formula; symmetry; theory; remark; net spin moment [μB/atom]
CsCo2O(BO3); P-62c, No. 190; r2SCAN; -; 0.0
NdCuSi; P6_3/mmc, No. 194; r2SCAN; 4f moments left out; 0.0
Cu2GeO4; I-42m, No. 121; r2SCAN; -; 0.0
MnCuAsS; Cmcm, No. 63; r2SCAN; -; 0.0
Pt5IrO8; P-4m2; r2SCAN; the magnetic order is undecided; 0.1
MnCu; P6_3/mmc, No. 194; PBE; -; 0.0
YGeSi; Cmcm, No. 63; r²SCAN+rVV10; -; 0.0
Rb3Mo7S14F3; P-1, No. 2; r2SCAN; -; 0.0
ZnCrS2; Pm; r2SCAN; the magnetic order is undecided; 1.0
Fe2Co3RhSi2; P-4m2, No. 115; r²SCAN+rVV10; -; 1.5
Ca2PtRhO6; C2/m, No. 12; r2SCAN; -; 0.0
CuNiO2; I41/amd; r2SCAN; -; 0.0
BaCrF6; R-3m, No. 166; PBE; -; 0.2
AuPO4; C2/c, No. 15; HSE06; -; 0.0
NaMn2O4; Pmma, No. 51; r²SCAN+U; -; 0.0
SnS; P4/nmm, No. 129; PBE; -; 0.0
KSmAu4; F-43m, No. 216; r2SCAN; 4f moments left out; 0.0
Na4LiF5; Immm, No. 71; r2SCAN; -; 0.0
BaPb2F6; P-6, No. 174; HSEsol; -; 0.0
LaFeTcO6; P1; r2SCAN; -; 0.4
Rb2NaMnCl6; P2_1/c, No. 14; r²SCAN+U; -; 0.4
NiCrO(AsO4); C2/c, No. 15; r²SCAN+U; -; 0.1
Li3Y3FeGe2; P-62m, No. 189; PBE; -; 0.0
FeMoO4(OH); C2/c, No. 15; r²SCAN+U; -; 0.0